DFT results

formula	case	functional	remark	result
substrate-free film of 5 cation planes cleaved parallel to (111) from a rhombohedral HfO2 crystal (R3)	indexed on a 5.1 × 5.1 × 5.1 Å cell, with 2 H2O taken up on each face per 44 Å² cell, faces named by its polarization as cut	r2SCAN+rVV10	not checked against measurements; the film left that phase as it relaxed, and what it became depends on the search	mean d(M–O_3c) at the P⁻ surface 2.10 Å; avg. O Bader charge (bound to 3 cations, negative polar face) -1.32 e; mean d(M–O_4c) at the P⁻ surface 2.24 Å; avg. O Bader charge (bound to 4 cations, negative polar face) -1.37 e; average cation–OH bond length for 1-fold coordinated OH on the negative polar surface 2.02 Å; avg. Bader partial charge of OH (bound to 1 cation, negative polar surface) -0.65 e
a free-standing (-111) film of 5 cation layers cut from monoclinic (P21/c) Hf0.5Zr0.5O2	Hf and Zr in alternate planes, with 4 × (O added as a peroxide) on each face per 44 Å² cell	r2SCAN+rVV10	not checked against measurements	mean M–(μ_3-O) bond distance on the face with the lower vacuum energy level 2.07 Å; average Bader charge QB of oxygen with 3 neighbouring cations at the face where the vacuum level is lower -1.29 e; mean M–(μ_4-O) bond distance on the face with the lower vacuum energy level 2.21 Å; average Bader charge QB of oxygen with 4 neighbouring cations at the face where the vacuum level is lower -1.34 e; mean bond length of peroxide O bound to 1 cation (at the face with the lower vacuum level) 2.01 Å; mean Bader charge of peroxide O bound to 1 cation (at the face with the lower vacuum level) -0.51 e
isolated slab with 2 metal-atom layers built from bulk ferroelectric Pca21 ZrO2 in the (111) orientation	polar axis along c, bare slab, optimized in-plane lattice constants, areas and face labels from the as-cut cell and its polarization	r2SCAN+rVV10	not checked against measurements; the film left that phase as it relaxed, and what it became depends on the search	average bond length of 3-fold coordinated O at the positive polar surface 2.15 Å; average Bader charge of 3-fold coordinated O on the positive polar surface -1.34 e; average bond length of 4-fold coordinated O at the positive polar surface 2.20 Å; average Bader charge of 4-fold coordinated O on the positive polar surface -1.34 e